Computed values

Compound & Space group & Functional & Elastic constant C33 [GPa] & Elastic constant C44 [GPa] & Elastic constant C66 [GPa] \\
\hline
spinel ZnCr2S4 & Fd-3m & PBE+U & 127 & 47.6 & 47.6 \\
beta-AlCo & - & HSE & 251 & 145 & 145 \\